In2AlGaNSb3 (Pmm2) by AM05 (remark: doubtful: it includes the strain energy of another functional's geometry) -> mixing energy relative to In2Al2NSb3 and In2Ga2NSb3 in the Pmm2 structure 40.41 meV atom⁻¹